## Lu2Sc4WN8 [C2/m], (110) surface plane
LDA results
surface energy: 1.29 J/m²

## L12 Mn3Ge [Pm-3m], (221) surface
r²SCAN results
surface energy: 1.49 J/m²

## Zr3As [P4_2/n], (001) surface plane
r²SCAN results
surface energy: 1.75 J/m²

## ordered W0.875Mo0.125 [Im-3m], (310) surface plane
r²SCAN results
surface energy: 4.01 J/m²

## NbNiAg [P4/nmm], (001) surface plane, nonmagnetic calculation
r²SCAN results
surface energy: 1.07 J/m²

## KPb12MoS14 [P1], (013) surface plane
r2SCAN+rVV10 results
surface energy: 0.41 J/m²

## GaSCl [P-3m1], (0001) surface plane
r2SCAN+rVV10 results
surface energy: 0.11 J/m²

## CuTi5TaO13 [Cm], (100) surface plane
r²SCAN results
remark: may be polar
surface energy: 0.61 J/m²

## Cu7HfTa7TcN16 [C2/m], (110) surface
r²SCAN results
remark: may be polar
surface energy: 1.48 J/m²

## ThV2Si2N [P4/mmm], (001) surface plane
r²SCAN results
surface energy: 1.79 J/m²

## VCr2 [I4/mmm], (102) surface plane
r²SCAN results
surface energy: 2.71 J/m²

## Bi13O20 [R3], (11-20) surface plane
r²SCAN results
surface energy: 0.54 J/m²

## La3Mg3Ni2Cu [P-62m], (20-21) surface plane, nonmagnetic calculation
r²SCAN results
surface energy: 0.96 J/m²

## V3Re4N6 [P-6m2], (0001) surface plane
r²SCAN results
surface energy: 2.13 J/m²

## Tl2Mg12Cd4InAlSe18 [Pm], (001) surface plane
r²SCAN results
remark: may be polar
surface energy: 0.90 J/m²

## hibonite (calcium hexaaluminate), (10-13) surface plane
r²SCAN results
remark: may be polar
surface energy: 2.36 J/m²

## Pb2BiTe4 [C2/m], (001) surface plane
r2SCAN+rVV10 results
surface energy: 0.24 J/m²

## TaNbCu2Al2 [Amm2], (211) surface plane
r²SCAN results
surface energy: 2.41 J/m²

## NbNi8 [I4/mmm], (110) surface plane
GGA-PBEsol results
surface energy: 2.54 J/m²

## Ho15Ga29Sb [Cm], (110) surface plane
r²SCAN results
surface energy: 1.28 J/m²

## CdIn2GeN4 [I-42m], (110) surface plane
r2SCAN+rVV10 results
surface energy: 1.80 J/m²

## MgNb2Ir2Zn3 [I-42d], (114) surface plane
r²SCAN results
remark: may be polar
surface energy: 2.03 J/m²

## SrIrGa4 [Pmma], (211) surface
r²SCAN results
surface energy: 0.98 J/m²

## VNi12CuZn2 [P4/mmm], (201) surface plane
r²SCAN results
surface energy: 2.32 J/m²